Compound; Space group; Functional; Remark; Magnetization M [μB per atom]
CaHgPb6; No. 225; r²SCAN; -; 0.00
Re2Be; No. 194; r²SCAN; -; 0.00
strontium squarate; No. 83; r2SCAN+rVV10; -; 0.00
RbCu3Cl4; No. 23; r2SCAN+rVV10; -; 0.00
lithium chromite; No. 227; r²SCAN; -; 0.00
Li6AlCrO4F4; No. 13; r2SCAN+U; -; 0.00
SrS3; P-421m; r²SCAN; -; 0.00
NaCa3Ag2Sb3; No. 38; HSE06; -; 0.00
BaNiSb; No. 187; r²SCAN; the magnetic order is undecided; 0.06
CsInO2; No. 166; r²SCAN; -; 0.00
molybdic anhydride; No. 159; r²SCAN; -; 0.00
TlAg2Te2; I4/mmm; r²SCAN; -; 0.00
rubidium cyanate; No. 46; r2SCAN+rVV10; -; 0.00
LiBH4; I-4; r²SCAN; -; 0.00
Hf2AlB2; No. 187; r²SCAN; -; 0.00
Li2Lu4YCu3; P4/mmm; r²SCAN; -; 0.00
Mg9AgSi5; I-4; r²SCAN; -; 0.00
SrMg2Cd; Cmcm; r²SCAN; -; 0.00
Rb2HgTe2; No. 12; r2SCAN+rVV10; -; 0.00
Cs2ZnSiTe4; No. 5; r2SCAN+rVV10; -; 0.00
Sr2Zn2SbP3; No. 44; r²SCAN; -; 0.00
CaNbO2N; Pmc21; r²SCAN; -; 0.00
VMo7; No. 229; r²SCAN; -; 0.00
InGaS2; No. 140; r2SCAN+rVV10; -; 0.00